First-principles data

scandium trialuminide (#221), random distribution of Hf on the Sc sublattice, c = 2.9/100 per lattice site, or 12% relative to Sc sites only by PBEsol => minimum Hf–Hf nearest-neighbor distance 4.05 Å, shortest Hf–Sc distance 4.06 Å, shortest Hf–Al distance 2.87 Å, minimum Sc–Sc nearest-neighbor distance 4.06 Å, shortest Sc–Al distance 2.87 Å, minimum Al–Al nearest-neighbor distance 2.86 Å
cation-codoped polar orthorhombic HfO2 containing Ba (6.25% of cation sites) and W (6.25% of cation sites), zero stress, single Hf28Ba2W2O64 SQS, homogeneous polarization switching via Pbcm, O ions crossing the cation planes by PBEsol (remark: not checked against measurements) => transition-state energy for polarization switching, relative to the initial polar state 125.8 meV per formula unit, energy difference between the reversed and initial states at fixed dopant positions 2.0 meV per formula unit, switched charge density along c divided by two (P_s) 73.8 μC/cm²